First-principles data

(-111)-oriented monoclinic HfO2 after surface hydroxylation (2.3 × 10¹⁴ terminal and 2.3 × 10¹⁴ bridging OH groups/cm²), C atom (bonded to 2 H, O and C; one of 3 alike) of intact adsorbed (3-aminopropyl)triethoxysilane, at a coverage of 0.76/nm²
functional: r²SCAN on r²SCAN+rVV10 geometries
remark: partly dissociated, with a bond stretched by over 18%; a bond of the surface opens
net Bader charge of the carbon atom in the ground state: 0.54 e
final-state partial charge on C from Bader analysis, including the charge of the core hole: -0.54 e
gain in QTAIM electron population of the adsorbate due to the core hole (exaggerates the charge transfer): 0.11
peak-to-peak variation of the initial-state carbon 1s shift among like atoms: 0.37 eV